DFT results

1. baddeleyite (ZrO2), Al–N complex (Al_Zr–N_O), charge +3, spin 1/2, on the O site with 3 Zr at a mean 2.09 Å, about C1 symmetry, nucleus: Zr with 7 O at 2.03 to 2.40 Å, 3.38 Å from the atom with the most spin: r²SCAN on HSE06 geometries (remark: the isotropic part is numerically unsure by about 3 MHz; the isotropic part lacks core polarization; in a test radical the isotropic part was over 25% off the all-electron value) ⁹¹Zr isotropic hyperfine coupling constant -4.58 MHz